Computed values

Li2BeH4 (Pc) / a learned potential, harmonic, on a structure that the potential relaxed and DFT didn't / MLIP-predicted lowest ω_opt(Γ) (< 0 if imaginary) 158 cm⁻¹ / maximum phonon frequency at Γ from a machine-learned interatomic potential (no NAC) 1757 cm⁻¹ / minimum phonon frequency over cell-doubling q-points with a machine-learned interatomic potential (negative values denote imaginary frequencies) 64 cm⁻¹ / largest imaginary phonon frequency from a machine-learning potential (given as negative, 0 if none) 0 cm⁻¹ / MLIP maximum phonon frequency 1829 cm⁻¹ / average vibrational frequency calculated with a machine-learned force field 791 cm⁻¹
GaBrCl2 (C2/m) / PET-MAD, harmonic (on a structure that the potential relaxed and DFT didn't) / MLIP-predicted lowest ω_opt(Γ) (< 0 if imaginary) 20 cm⁻¹ / maximum phonon frequency at Γ from a machine-learned interatomic potential (no NAC) 434 cm⁻¹ / minimum phonon frequency over cell-doubling q-points with a machine-learned interatomic potential (negative values denote imaginary frequencies) 6 cm⁻¹ / largest imaginary phonon frequency from a machine-learning potential (given as negative, 0 if none) 0 cm⁻¹ / MLIP maximum phonon frequency 452 cm⁻¹ / average vibrational frequency calculated with a machine-learned force field 152 cm⁻¹